Computed values

Sr2Al2O5 [Ima2], V_{O}, on the 8c site with fractional coordinates (0.01, 0.75, 0.25); r²SCAN with HSE06 band edges (remark: further charges may be stable); transition level above valence band (+2/+1) 3.05 eV; transition level below conduction band (+2/+1) 1.52 eV; transition level above valence band (+1/0) 3.77 eV; transition level below conduction band (+1/0) 0.80 eV
Sc3Ga5O12 [Ia-3d], Mn_{Sc}; r²SCAN with HSE06 band edges (remark: further charges may be stable); transition level above valence band (+2/+1) 0.34 eV; transition level below conduction band (+2/+1) 5.11 eV; transition level above valence band (+1/0) 1.56 eV; transition level below conduction band (+1/0) 3.89 eV; transition level above valence band (0/-1) 2.29 eV; transition level below conduction band (0/-1) 3.15 eV
monoclinic HfO2 [P21/c], Ti_{Hf}–Al_{Hf} complex; r²SCAN; transition level above valence band (0/-1) 0.23 eV; transition level above valence band (-1/-2) 3.58 eV; transition level above valence band (-2/-3) 4.54 eV
BaLa2PtO5 [P4/mbm], O_{i}; r²SCAN with HSE06 band edges (remark: further charges may be stable); transition level above valence band (0/-1) 1.33 eV; transition level below conduction band (0/-1) 2.34 eV; transition level above valence band (-1/-2) 2.33 eV; transition level below conduction band (-1/-2) 1.34 eV
MgAs2 [I4122], V_{As}; HSE; transition level above valence band (+1/-1) 1.12 eV; transition level below conduction band (+1/-1) 0.37 eV
ScSe2 [C2/m], Cl_{Se}, Wyckoff 4i, at 0.19 0 0.72 in direct coordinates; HSE; transition level above valence band (+1/0) 0.88 eV; transition level below conduction band (+1/0) 0.02 eV
SrAl2Sb2O7 [R32], N_{O}, 18f lattice site located at -0.0, 0.61, 0.07; HSE; transition level above valence band (0/-1) 2.08 eV; transition level below conduction band (0/-1) 2.29 eV
β-Bi2O3, N_{O}, 4d position, fractional coordinates 0, 0.5, 0.4; HSE; transition level above valence band (+3/+2) 0.62 eV; transition level below conduction band (+3/+2) 2.06 eV
pseudowollastonite (CaSiO3) [C2/c], P_{Si}, 8f lattice site located at 0.21, 0.46, 0.12; DD-RSH-CAM; transition level above valence band (+1/-1) 6.78 eV; transition level below conduction band (+1/-1) 2.15 eV
alpha-Li5AlO4, O_{i}; HSE (remark: further charges may be stable); transition level above valence band (+1/0) 0.42 eV; transition level below conduction band (+1/0) 6.21 eV; transition level above valence band (0/-2) 3.97 eV; transition level below conduction band (0/-2) 2.66 eV
CsSCN [Pnma], Cl_{S}; HSE; transition level above valence band (+1/-1) 1.73 eV; transition level below conduction band (+1/-1) 3.72 eV
Al2AsP [P-4m2], Ni_{Al}; HSE; transition level above valence band (0/-1) 0.63 eV; transition level below conduction band (0/-1) 1.29 eV